We ran r²SCAN on barium iridium antimonide (BaIr$_{2}$Sb$_{2}$) (space group P3$_{2}$21) and found that its density is 9.79 g/cm^3, its decomposition energy (negative if stable) is 103 meV/atom, its E$_{coh}$ is 4.80 eV/atom and its Fermi-level density of states is 0.092 per eV per atom.
When aluminum trifluoride (space group P6$_{3}$22) is calculated with r²SCAN, the density is 3.59 g/cm^3, the decomposition energy (negative if stable) is 51 meV/atom and the E$_{coh}$ is 5.38 eV/atom. In the lab, AlF3 (R-3c) shows a density of 3.07 g/cm³ (288 to 298 K) and a cohesive energy of 510 kcal/mol (298 K).
When calcium antimonide (CaSb) (space group Fm$\bar{3}$m) (spin-restricted) is calculated with r²SCAN+rVV10, the density is 4.17 g/cm^3, the E$_{coh}$ is 3.29 eV/atom and the Fermi-level density of states is 1.383 per eV per atom.
When gallium zirconium telluride (GaZrTe) (space group I4/mmm) is calculated with r²SCAN, the density is 7.35 g/cm^3, the decomposition energy (negative if stable) is 53 meV/atom, the E$_{coh}$ is 4.39 eV/atom and the Fermi-level density of states is 0.31 per eV per atom.